crystal	symmetry	system	theory	result
Li2FeO3	C2/m	+2% biaxial strain in the (001) plane	DFT-PBEsol	cell parameter a 4.960 Å; lattice constant b 8.584 Å; c-axis lattice parameter 4.924 Å; volumetric mass density 3.971 g/cm3; ⟨dNN⟩ 1.932 Å; distance from lithium to the closest atom in its first coordination shell 1.985 Å
Ca₃GeS	Imma	-4.5% [010] uniaxial strain, lateral dimensions fixed	HSE06@PBE	theoretical lowest direct bandgap 1.190 eV
erbium nickel boride (Er₄Ni₂B₅)	Pmm2	-	DFT-PBE	cell parameter a 3.794 Å; lattice constant b 11.96 Å; c-axis lattice parameter 3.781 Å
NaMnO2	P-1	-	DFT-PBEsol	theoretical energy gap 1.31 eV